According to revTPSS, a neutral aluminum vacancy defect (Vac_{Al}) (site 2 of 3) in rhombohedral YAl3O6 in R3 (40-atom cell) has a net spin magnetic moment per cell of 3 μ_B and a maximum local spin moment of 0.327 μ_B.

According to DFT-r2SCAN, substitutional indium on the magnesium site (In_{Mg}) (site 2 of 2) in monoclinic CdMg2ZnTe4 in Cm (12.5% In) (remark: doubtful) has a net spin magnetic moment per cell of 0.110 μ_B and a maximum local spin moment of 0.026 μ_B.

According to DFT-PBEsol, substitutional lithium on the nickel site (Li_{Ni}) in rhombohedral ZnNi3O4 in R-3m (1 in 12) has a net spin magnetic moment per cell of 1.015 μ_B and a maximum local spin moment of 1.322 μ_B.

According to r²SCAN+D4, a neutral arsenic vacancy defect (Vac_{As}) (site 3 of 6) in trigonal InGaAs2 in P3m1 (48-atom cell) (remark: doubtful: the moment doesn't fit the electron count, so bands are partly filled on this k-mesh) has a net spin magnetic moment per cell of 0.763 μ_B and a maximum local spin moment of 0.044 μ_B.

According to DFT-r2SCAN, substitutional nitrogen on the oxygen site (N_{O}) (site 1 of 3) in rhombohedral Mg3Zn2O5 in R-3m (1 in 20) has a net spin magnetic moment per cell of 1 μ_B and a maximum local spin moment of 0.495 μ_B.

At the DFT-PBEsol level, Pb substituting for Ag in delafossite AgCrO2 in R-3m (1 in 7) (remark: not the ground state; doubtful: the moment doesn't fit the electron count, so bands are partly filled on this k-mesh) shows a net spin magnetic moment per cell of 19.74 μ_B and a maximum local spin moment of 2.324 μ_B.

According to DFT-PBE, substitutional titanium on the yttrium site (Ti_{Y}) in cubic Na3CaYSe4 in P-43m (1 in 4) has a net spin magnetic moment per cell of 1 μ_B and a maximum local spin moment of 0.780 μ_B.

According to PBE+D3, substitutional carbon on the nitrogen site (C_{N}) (site 5 of 8) in monoclinic Si5GeN8 in Pm (1 in 16) has a net spin magnetic moment per cell of 1 μ_B and a maximum local spin moment of 0.801 μ_B.

According to DFT-r2SCAN, substitutional chlorine on the sulfur site (Cl_{S}) in defect chalcopyrite zinc thiogallate (1 in 20) has a net spin magnetic moment per cell of 1 μ_B and a maximum local spin moment of 0.215 μ_B.

At the DFT-PBEsol level, substitutional lead on the sodium site (Pb_{Na}) in B1 sodium fluoride (1 in 16) shows a net spin magnetic moment per cell of 0.999 μ_B and a maximum local spin moment of 0.238 μ_B.

According to DFT-PBE, a neutral molybdenum antisite on the sulfur site (Mo_{S}) in a sheet of molybdenum disulfide (MoS2) (36-atom cell) has a net spin magnetic moment per cell of 2 μ_B and a maximum local spin moment of 1.680 μ_B.

At the DFT-PBEsol level, Ca substituting for Y in M-YTaO4 in C2/c (1 in 4) (remark: doubtful) shows a net spin magnetic moment per cell of 0.336 μ_B and a maximum local spin moment of 0.038 μ_B.

At the DFT-PBE level, substitutional nitrogen on the selenium site (N_{Se}) (site 4 of 5) in rhombohedral MgCdZn3Se5 in R3m (6.67% N) (remark: doubtful) shows a net spin magnetic moment per cell of 0.500 μ_B and a maximum local spin moment of 0.034 μ_B.

At the DFT-PBEsol level, Fe substituting for Ni (site 3 of 3) in Ni3TeO6 in R3 (1 in 12) shows a net spin magnetic moment per cell of 6.074 μ_B and a maximum local spin moment of 1.441 μ_B.

At the DFT (LDA) level, a neutral phosphorus vacancy defect (Vac_{P}) (site 2 of 4) in triclinic GaAl2P2As in P1 (24-atom cell) (remark: doubtful) shows a net spin magnetic moment per cell of 0.000 μ_B and a maximum local spin moment of 0.000 μ_B.

At the DFT (LDA) level, a neutral germanium vacancy defect (Vac_{Ge}) (site 2 of 5) in monoclinic SiGe5N8 in Pm (28-atom cell) (remark: doubtful: the moment doesn't fit the electron count, so bands are partly filled on this k-mesh) shows a net spin magnetic moment per cell of 3.587 μ_B and a maximum local spin moment of 0.845 μ_B.

According to r²SCAN+D3(BJ)-ATM, substitutional bromine on the sulfur site (Br_{S}) in trigonal Ga4TeSSe2 in P3m1 (1 in 4) (remark: doubtful: the moment doesn't fit the electron count, so bands are partly filled on this k-mesh) has a net spin magnetic moment per cell of 0.556 μ_B and a maximum local spin moment of 0.035 μ_B.

At the vdW-DF-C09 level, substitutional cadmium on the sodium site (Cd_{Na}) in orthorhombic NaSi2N3 in Cmc2_1 (25% Cd) (remark: doubtful) shows a net spin magnetic moment per cell of 0.245 μ_B and a maximum local spin moment of 0.107 μ_B.

According to DFT-r2SCAN, a neutral cobalt antisite on the hafnium site (Co_{Hf}) in rhombohedral HfTiCo2Sb2 in R3m (24-atom cell) has a net spin magnetic moment per cell of 5 μ_B and a maximum local spin moment of 2.362 μ_B.

According to PBEsol+D3, a neutral gallium vacancy defect (Vac_{Ga}) in rhombohedral GaAl3O6 in R3 (40-atom cell) has a net spin magnetic moment per cell of 3 μ_B and a maximum local spin moment of 0.293 μ_B.

At the PBE+D3(BJ) level, substitutional carbon on the nitrogen site (C_{N}) (site 3 of 4) in α-silicon nitride (1 in 16) shows a net spin magnetic moment per cell of 1 μ_B and a maximum local spin moment of 0.364 μ_B.

According to DFT-r2SCAN, substitutional indium on the tin site (In_{Sn}) in a sheet of HfSnMoS6 (1 in 4) (remark: doubtful: the moment doesn't fit the electron count, so bands are partly filled on this k-mesh) has a net spin magnetic moment per cell of 2.5 μ_B and a maximum local spin moment of 1.357 μ_B.

According to DFT-HSE06, a neutral tellurium vacancy defect (Vac_{Te}) (site 3 of 3) in trigonal WMoSTe3 in P3m1 (24-atom cell) (remark: doubtful) has a net spin magnetic moment per cell of 0.500 μ_B and a maximum local spin moment of 0.222 μ_B.

According to DFT-PBEsol, substitutional lithium (Li_{Si}) in diamond cubic silicon (1 in 32) (remark: doubtful: the moment doesn't fit the electron count, so bands are partly filled on this k-mesh) has a net spin magnetic moment per cell of 1.668 μ_B and a maximum local spin moment of 0.093 μ_B.

According to revTPSS, a neutral aluminum vacancy defect (Vac_{Al}) in trigonal YScAlN3 in P3m1 (24-atom cell) (remark: doubtful: the moment doesn't fit the electron count, so bands are partly filled on this k-mesh) has a net spin magnetic moment per cell of 1.292 μ_B and a maximum local spin moment of 0.185 μ_B.

According to LDA+U, substitutional nitrogen on the oxygen site (N_{O}) in cubic strontium titanate (1 in 24) has a net spin magnetic moment per cell of 1 μ_B and a maximum local spin moment of 0.386 μ_B.

According to DFT (LDA), Ag substituting for Mg (4-fold site) in Mg2PtO4 in Imma (1 in 8) (remark: doubtful) has a net spin magnetic moment per cell of 0.000 μ_B and a maximum local spin moment of 0.000 μ_B.

At the DFT-HSE06 level, a neutral molybdenum vacancy defect (Vac_{Mo}) (site 1 of 2) in hexagonal WMo3S8 in P-6m2 (48-atom cell) (remark: doubtful: the moment doesn't fit the electron count, so bands are partly filled on this k-mesh) shows a net spin magnetic moment per cell of 1.5 μ_B and a maximum local spin moment of 0.187 μ_B.

According to r²SCAN+D4, N substituting for O in montroydite (HgO) in Pnma (1 in 16) has a net spin magnetic moment per cell of 1 μ_B and a maximum local spin moment of 0.591 μ_B.

At the optB88-vdW level, neutral interstitial gallium (Ga_{i}) in monoclinic InGaAl2N4 in Cm (32-atom cell) (remark: doubtful: the moment doesn't fit the electron count, so bands are partly filled on this k-mesh) shows a net spin magnetic moment per cell of 0.886 μ_B and a maximum local spin moment of 0.154 μ_B.

According to DFT-PBE, substitutional indium on the zinc site (In_{Zn}) in cubic Zn4TeSe3 in P-43m (1 in 16) (remark: doubtful) has a net spin magnetic moment per cell of 0.923 μ_B.

At the DFT-PBE level, substitutional copper on the cobalt site (Cu_{Co}) in orthorhombic cobalt ditelluride in Pnnm (1 in 8) (remark: doubtful) shows a net spin magnetic moment per cell of 0.001 μ_B.